First-principles data

compound	case	functional	remark	result
reaction OH* → H* + O* on N-terminated ε-TaN(10-11)	-	harmonic transition-state theory on r2SCAN+rVV10//rev-vdW-DF2	the same calculation in rev-vdW-DF2 missed its lab check on barriers	200 °C forward rate constant, log10(k/s⁻¹) 6.2; 300 °C forward rate constant, log10(k/s⁻¹) 7.4; 400 °C forward rate constant, log10(k/s⁻¹) 8.2; log₁₀(k_−1/s⁻¹), reverse step, per site with θ = 1 for each reacting adsorbate, T = 300 °C -3.2
N loss from adsorbed MoNF₄ to give MoF₄* and N* on β-Mo₂N(001) with Mo/N termination	-	rev-vdW-DF2	-	r(Mo···N) of the scissile bond in the transition structure 2.69 Å; absolute value of the transition-state imaginary frequency, frozen slab 138 cm⁻¹; q_ads(TS), net Bader charge -2.01 e; E_ZPE(TS) − E_ZPE(IS) -0.07 eV
the gas-phase dissociation MoO2Cl2(NHMe2) → MoO2Cl(NHMe2) + Cl	-	B2GP-PLYP-D3(BJ)//ωB97X-D3(BJ)	not checked against measurements	0 K bond dissociation energy 3.58 eV
gaseous GeClI2⁺	singlet, cation of: chlorodiiodogermyl radical	ωB97X-D3(BJ)	-	Ge–Cl interatomic distance 2.062 Å; r(Ge-I) (center to ligand) 2.378 Å; θ_Cl-Ge-I 118 deg; θ(I–Ge–I) 124 deg